r2SCAN meta-GGA run on ZrTa2PbC2 (P-3m1) finished: calculated electronic band gap = 0.00 eV
HSE06 hybrid DFT run on Ba3InAs3 (Pnma) finished: calculated electronic band gap = 1.05 eV
r2SCAN meta-GGA run on Rh2InAl (P4/mmm), (110) surface finished: r2SCAN E_ads(H2, molecular) = -0.63 eV
HSEsol run on In32Sn7SeS32 (R3) finished: mean atomic volume = 26.2 Å³/atom
r2SCAN meta-GGA run on Li2PdPtIn (R3m) finished: magnetic moment = 0.00 μ_B/atom
HSEsol run on CuCd2(BF4)2F6 (P-1) finished: calculated minimum direct band gap = 2.01 eV, calculated E_g (with SOC) = 1.98 eV, theoretical density = 3.79 g/cm³, formation energy ΔE_cp relative to the most competing phases = 69 meV per atom
DD-RSH-CAM with spin-orbit coupling run on V2WO8 (P-3m1) finished: calculated electronic band gap = 3.97 eV
r2SCAN meta-GGA run on Ti3SiN2 (P63/mmc) finished: magnetic moment = 0.00 μ_B/atom